Task: estimate the r2SCAN+rVV10 result for La2NiBi4 (space group P-4m2).
Answer: resistivity times mean free path along worst axis 128 ×10⁻¹⁶ Ω m²

Q: What does r2SCAN give for Ag3Sn4 (space group C2/m)?
A: The resistivity times mean free path along worst axis is 14.4 ×10⁻¹⁶ Ω m².

Task: estimate the r2SCAN result for LaZn3Ge (space group Cmcm).
Answer: resistivity times mean free path along worst axis 20.2 ×10⁻¹⁶ Ω m²

Q: What does r2SCAN give for Mg2Rh3Sn2 (space group R3m)?
A: The resistivity times mean free path along worst axis is 21.0 ×10⁻¹⁶ Ω m².

Q: What does r2SCAN give for Y2Mg3Ag (space group Pmm2)?
A: The resistivity times mean free path along worst axis is 18.4 ×10⁻¹⁶ Ω m² and the spin polarisation of current is 6 %.

Task: estimate the r2SCAN result for YRu4Sn6 (space group I-42m).
Answer: resistivity times mean free path along worst axis 43.0 ×10⁻¹⁶ Ω m²

Q: What does r2SCAN give for ScTi9N9 (space group P-1)?
A: The resistivity times mean free path along worst axis is 21.2 ×10⁻¹⁶ Ω m².

Q: What does r2SCAN give for TiRhIrCu (space group Pmmm)?
A: The resistivity times mean free path along worst axis is 18.5 ×10⁻¹⁶ Ω m² and the spin polarisation of current is -17 %.

Task: estimate the r2SCAN result for SrCaGa (space group Pnma).
Answer: resistivity times mean free path along worst axis 66.4 ×10⁻¹⁶ Ω m² and spin polarisation of current -78 %

Task: estimate the r2SCAN result for Y2NiZn2 (space group C2/m).
Answer: resistivity times mean free path along worst axis 26.1 ×10⁻¹⁶ Ω m²

Task: estimate the r2SCAN result for NbMn2Pt (space group P4/mmm).
Answer: resistivity times mean free path along worst axis 19.6 ×10⁻¹⁶ Ω m² and spin polarisation of current -24 %

Task: estimate the r2SCAN result for La3PdN (space group Pnma).
Answer: resistivity times mean free path along worst axis 28.1 ×10⁻¹⁶ Ω m²

Task: estimate the r2SCAN result for CaLa2Ir2 (space group P4/mbm).
Answer: resistivity times mean free path along worst axis 53.0 ×10⁻¹⁶ Ω m²

Task: estimate the r2SCAN result for Fe2ZrAl (space group Pmma).
Answer: resistivity times mean free path along worst axis 65.0 ×10⁻¹⁶ Ω m²

Q: What does r2SCAN+U give for Fe13O14 (space group R-3)?
A: The resistivity times mean free path along worst axis is 533 ×10⁻¹⁶ Ω m² and the spin polarisation of current is 100 %.

Q: What does r2SCAN give for SrSiH (space group R-3m)?
A: The resistivity times mean free path along worst axis is 352 ×10⁻¹⁶ Ω m².